gaseous CHF2CHF2, name: 1,1,2,2-tetrafluoroethane
functional: ωB97M-V//ωB97X-D3(BJ)
remark: unsure, as CCSD(T) disagrees
first vertical ionization energy: 12.70 eV

4H-SiC, B-on-C substitution, on the quasi-cubic site of C, net spin 1 μB at charge 0 and 0 μB at charge -1
functional: DD-r²SCAN
remark: such values missed their lab check
vertical photoluminescence energy for electron capture at charge 0: 2.32 eV
optical ionization energy (vertical) for electron detrapping from charge -1: 3.10 eV
vertical emission energy for radiative capture of a hole by the defect in charge state -1: 0.40 eV
vertical photoionization energy for hole emission from charge state 0: 1.18 eV

amorphous indium-zinc oxide (1:3 In:Zn), O atom (bonded to 4 Zn; 3.68 Å from the defect) at interstitial H (charge +1; as a hydroxyl; nearest metals Zn at 2.5 Å, In at 2.6 Å, Zn at 2.6 Å, Zn at 2.6 Å and Zn at 2.6 Å)
functional: r2SCAN meta-GGA
remark: not checked against measurements; a learned potential made the glass; without the cell's charged background, about 0.2 eV higher per unit of positive charge; with the core hole its sign may differ
initial-state ΔBE(O 1s) vs. the O mean in the defect-free film: -0.03 eV
change in the atom's initial-state O 1s binding energy on introducing the defect: 0.04 eV

overlayer of N atoms on hexagonal MoSi2(10-11) (Si termination), 1.07 nm² cell
functional: rev-vdW-DF2
remark: lies above a mixture of thinner and denser layers in rev-vdW-DF2
φ (coverage 3.7 nm⁻²): 5.09 eV
Δq_Bader per adsorbate (mean, negative for electron gain) at 3.7 nm⁻²: -1.98 e

gaseous PF3, name: phosphorus trifluoride
functional: ωB97X-D3(BJ)
ZPE: 0.236 eV

W ad-cluster of 5 atoms on Pt(111), lowest form found, unreacted with the surface
functional: r²SCAN+rVV10
remark: this method missed its lab check; rests on an intact structure that is metastable against reacting with the surface; the program warned about an electronic state
binding energy per atom relative to isolated adatoms (positive = bound): 0.43 eV
energy required to detach a single atom from the cluster onto the bare surface as an isolated adatom: 0.51 eV
energy per atom above the bulk-metal reference: 1.55 eV
binding energy per atom relative to free atoms (positive = bound): 6.80 eV
reaction energy for dissociation into adsorbed fragments of 3 and 2 atoms: 1.46 eV

pair of neutral As and Ir atoms in vacuum, lowest electronic state found, spin-unrestricted
functional: scalar-relativistic r²SCAN
2M_S at R = 1.4 Å: 0.00
2M_S at R = 1.5 Å: 0.00
2M_S at R = 1.6 Å: 0.00
2M_S at R = 1.8 Å: 0.00
2M_S at R = 2 Å: 0.00

dissociation of adsorbed CH3N(CH2)CH3 into adsorbed CH3N(CH2)CH2 and H on the Al/Sc-terminated Al3Sc(111) surface
functional: r²SCAN+rVV10//rev-vdW-DF2
remark: not checked against measurements
reaction energy with each species adsorbed separately: -0.16 eV

[TiO(C2H4O2)(H2O)4]²⁺ in aqueous solution, distorted octahedral, singlet, ligand bound by 1 carboxyl O, protonated at carboxyl O; ligand, in any protonation state: acetate
functional: B3LYP-D4/C-PCM with no outer waters
highest harmonic vibrational frequency: 3806 cm^-1

β-Ga2O3 [C2/m], N migration by the vacancy mechanism, path: the lowest for long-range travel along one line, on O's site, paired with a vacancy of O, charge +1
functional: HSE06 hybrid DFT
remark: not checked against measurements
diffusion barrier: 2.38 eV

reaction Ti(CH2)* → Ti* + CH2* on Si-terminated C54-TiSi2(111)
functional: harmonic transition-state theory on rev-vdW-DF2
remark: this method missed its lab check on barriers; the saddle has no imaginary mode on a rigid slab
base-10 logarithm of the forward reaction rate constant in s⁻¹ at 200 °C: 3.8
base-10 logarithm of the forward reaction rate constant in s⁻¹ at 300 °C: 5.4
base-10 logarithm of the forward reaction rate constant in s⁻¹ at 400 °C: 6.5
log₁₀(k_−1/s⁻¹), reverse step, per site with θ = 1 for each reacting adsorbate, T = 300 °C: 8.0

monoclinic HfO2 [P21/c], defect pair of a S-on-O substitution and an interstitial H atom, charge -1, on the O site with 3 Hf at 2.04 to 2.14 Å, atom: S with 5 Hf at 2.38 to 3.14 Å and 9 O at 2.62 to 3.07 Å, part of the defect
functional: HSE06 ΔSCF on r²SCAN geometries
remark: such values missed their lab check, which had only other elements
S 2p core-level binding energy shift relative to substitutional S on the O site in charge state 0: -0.21 eV

InSb, interstitial P atom, with the pure elements as reservoirs
functional: rev-vdW-DF2 with HSE06 band edges
remark: an unsure finite-size correction; a lower state may be missing; not checked against measurements
formation energy (EF = Eg/2): 1.87 eV
stable charge state q at midgap EF: 1 e

aqueous-phase ligand exchange between [TaF(OH)4(H2O)] and HF yielding [TaF2(OH)3(H2O)] + H2O
functional: ωB97M-V/SMD//B3LYP-D4 with no outer waters
remark: not checked against measurements, and ωB97M-V/SMD's mean absolute error on binding constants is 8.1 log units
log10(Keq) at T = 25 °C: 8.9
ΔrG⦵(25 °C): -50.7 kJ mol⁻¹

charge-compensated Al/Ga co-doped polar orthorhombic Hf0.5Zr0.5O2 (Pca2_1) with Al on 6.25% and Ga on 6.25% of cation sites and vacancies on 3.12% of O sites, stress-free, one quasi-random Hf14Zr14Al2Ga2O62 cell
functional: r2SCAN meta-GGA
remark: not checked against measurements; the polar phase is strongly distorted
unit-cell parameter a: 5.270 Å
lattice constant b: 5.019 Å
lattice parameter c: 5.066 Å

YB2C2 [P4/mbm], r2SCAN structure
functional: LAK + Boltzmann transport with a constant mean free path
remark: not checked against measurements
Δρ⊥/ρ0 (orbital, averaged over three axes, Bλ = 100 T·nm): 0.52 %
Δρ⊥/ρ0 (orbital, averaged over three axes, Bλ = 1000 T·nm): 18 %
longitudinal Lorentz-force magnetoresistance Δρ/ρ0 (three-axis mean, B × mean free path = 100 T nm): 0.21 %
longitudinal Lorentz-force magnetoresistance Δρ/ρ0 (three-axis mean, B × mean free path = 1000 T nm): 8.0 %